Simulation summary

Crystal & Case & Functional & Remark & Result \\
\hline
amorphous HfO2 with 6.7 OH per nm², then modified (OH replaced by Cl: 1.7 per nm²) & recoil ejection of HfCl from the surface, kick along the outward normal to the group HfCl as a whole with ligands that it shared with its neighbours, which has 6 Hf-O and 1 Cl-Hf bonds to the surface and whose Hf lies 3.57 Å below the highest atom, 1.19 nm² cell at 0 K, one trajectory after a recoil of 13.71 eV, the departing fragment being the kicked atoms with any ligands that hung on them, less any that have broken away & r²SCAN molecular dynamics & may be off, as the trajectory didn't conserve energy well; a learned potential made the glass & surface-normal kinetic energy of the escaping fragment at 14.8 fs 11.41 eV; surface-normal kinetic energy of the escaping fragment at 32.8 fs 7.50 eV; surface-normal kinetic energy of the escaping fragment at 53.8 fs 4.71 eV; surface-normal kinetic energy of the escaping fragment at 80.8 fs 3.26 eV; surface-normal kinetic energy of the escaping fragment at 112.3 fs 2.53 eV; surface-normal kinetic energy of the escaping fragment at 148.3 fs 1.66 eV \\
fluorinated anatase TiO2(001), with 4.7 terminal F per nm² & recoil ejection of Ti from the surface, kick along the outward normal to the Ti atom, which has 5 Ti-O bonds to the surface and lies 1.67 Å below the highest atom, 1.28 nm² cell at 0 K, one trajectory after a recoil of 15.93 eV, the departing fragment being the kicked atoms with any ligands that hung on them, less any that have broken away & r²SCAN molecular dynamics & - & surface-normal kinetic energy of the escaping fragment at 6.91 fs 13.37 eV; surface-normal kinetic energy of the escaping fragment at 14.71 fs 10.10 eV; surface-normal kinetic energy of the escaping fragment at 22.19 fs 7.30 eV; surface-normal kinetic energy of the escaping fragment at 33.7 fs 3.35 eV; surface-normal kinetic energy of the escaping fragment at 48.89 fs 2.47 eV; surface-normal kinetic energy of the escaping fragment at 65.46 fs 1.69 eV \\